Calculated properties

Formula & Symmetry & Case & Functional & Remark & Room-temperature resistivity [uOhm cm] \\
\hline
HfPdCuGa & F$\bar{4}$3m & - & PBEsol & - & 51.2 \\
LaYGaSi & Amm2 & - & PBEsol & - & 62.6 \\
Hf3VN4 & P-6m2 & - & r2SCAN & - & 95.4 \\
Mg$_{2}$Sc$_{6}$C & Fm$\bar{3}$m & with the lattice vectors of Mg$_{2}$Sc$_{6}$O & PBEsol & doubtful & 147.8 \\